{"formula": "cubic diamond (C)", "case": "Be substitutional adjacent to a Si substitutional, charge -1, spin 1/2, about C3v symmetry, nucleus: C with 4 C at 1.53 to 1.56 Å, 3.77 Å from the atom with the most spin, mean of 3 alike", "xc": "HSE06 hybrid DFT", "isotropic ¹³C hyperfine coupling constant [MHz]": 20.1, "axial component b of the carbon-13 hyperfine tensor (A∥ = a + 2b) [MHz]": 2.95, "Voronoi atomic spin population ρ [electrons]": 0.025, "s-orbital spin population in the atom's PAW sphere [electrons]": 0.003, "Np↑ − Np↓ in the atom's PAW sphere [electrons]": 0.010}
{"formula": "4H-SiC", "sg": "P63mc, #186", "case": "substitutional P impurity at the C site adjacent to the O interstitial, 4H polytype, charge 0, spin 1/2, on the quasi-cubic site of C, about C1 symmetry, nucleus: C with 4 Si at 1.87 to 1.89 Å, 4.44 Å from the atom with the most spin", "xc": "r2SCAN on HSE06 geometries", "remark": "this charge is never the stable one; probably depends on the cell's size; sensitive to the k-mesh; in a test radical the isotropic part was over 25% off the all-electron value", "isotropic ¹³C hyperfine coupling constant [MHz]": 38.8, "axial component b of the carbon-13 hyperfine tensor (A∥ = a + 2b) [MHz]": 0.64}
{"formula": "monoclinic HfO2", "case": "substitutional C impurity at the O site adjacent to a substitutional Zr impurity at the Hf site, charge +1, spin 1/2, on the O site with 3 Hf at a mean 2.08 Å, about C1 symmetry, nucleus: C with 1 O at 1.45 Å, 1 Zr at 2.14 Å and 1 Hf at 2.21 Å, part of the defect and with the most spin", "xc": "r2SCAN on HSE06 geometries", "remark": "in a test radical the isotropic part was over 25% off the all-electron value", "isotropic ¹³C hyperfine coupling constant [MHz]": 162, "axial component b of the carbon-13 hyperfine tensor (A∥ = a + 2b) [MHz]": 65.3}